Computed values

Crystal, Space group, Case, Theory, Remark, Result, expt.
L10 NiFe, P4/mmm, at 6 GPa, DFT (PBEsol), -, electronic DOS in a window of about ±0.2 eV centered on the Fermi energy 0.625 states/eV per atom; mean Fermi speed 4.473 10⁵ m/s; spin polarization ratio near the Fermi energy -22.08 %; largest local magnetic moment (spin contribution) 2.446 μB, "Fe0.5Ni0.5 (alloy, Fm-3m) at ambient pressure: ordered moment = 2.54 μB (single crystal, for Fe, 300 K, disordered, neutron scattering)"
AgAlOSe, Pmm2, at 0.5 GPa, revPBE+D3(BJ), doubtful, electronic DOS in a window of about ±0.2 eV centered on the Fermi energy 0.124 states/eV per atom, -